First-principles data

- Cr8Mg3SbF48 (P-1): r2SCAN+U+rVV10 theoretical density 3.50 g/cm3, energy above the lowest-energy combination of other phases 42 meV per atom, N(E_F) 0.44 per eV per atom
- DyCd4 intermetallic (Imma): r²SCAN theoretical density 8.83 g/cm3, energy above the lowest-energy combination of other phases 24 meV per atom, N(E_F) 0.55 per eV per atom
- BaAl2O4 (P6322): r²SCAN theoretical density 4.07 g/cm3, energy above the lowest-energy combination of other phases -20 meV per atom, E_coh 6.26 eV atom⁻¹; vs lab value: BaAl2O4 (P63): density 3.99 g/cm³
- Ag32Zr8Se31S (Cm): HSEsol theoretical density 6.10 g/cm3, energy above the lowest-energy combination of other phases 23 meV per atom
- Zr36InGe17N18 (P-6m2): r²SCAN theoretical density 7.07 g/cm3, energy above the lowest-energy combination of other phases 141 meV per atom, E_coh 6.26 eV atom⁻¹, N(E_F) 0.37 per eV per atom
- SrSb2O4 (C2/m): r2SCAN+rVV10 theoretical density 5.21 g/cm3, energy above the lowest-energy combination of other phases 2 meV per atom, E_coh 4.73 eV atom⁻¹
- Pd3CaP16F48 (R3m): r2SCAN+rVV10 theoretical density 2.66 g/cm3, energy above the lowest-energy combination of other phases 137 meV per atom, E_coh 4.11 eV atom⁻¹
- m-Nb12O29: r²SCAN theoretical density 4.55 g/cm3, energy above the lowest-energy combination of other phases -7 meV per atom, E_coh 6.77 eV atom⁻¹, N(E_F) 0.16 per eV per atom
- BaLi2SiS4 (I-42m): r²SCAN theoretical density 2.90 g/cm3, energy above the lowest-energy combination of other phases -10 meV per atom, E_coh 4.30 eV atom⁻¹
- AsSe2 (C2): r²SCAN theoretical density 4.46 g/cm3, energy above the lowest-energy combination of other phases 13 meV per atom, E_coh 2.75 eV atom⁻¹
- Co4GeSi3 (P21/m), non-spin-polarized: r²SCAN theoretical density 6.96 g/cm3, E_coh 4.89 eV atom⁻¹, N(E_F) 0.549 per eV per atom
- Pt3In2Bi intermetallic (P6/mmm): r2SCAN+rVV10 theoretical density 13.41 g/cm3, energy above the lowest-energy combination of other phases 208 meV per atom, E_coh 4.66 eV atom⁻¹, N(E_F) 0.79 per eV per atom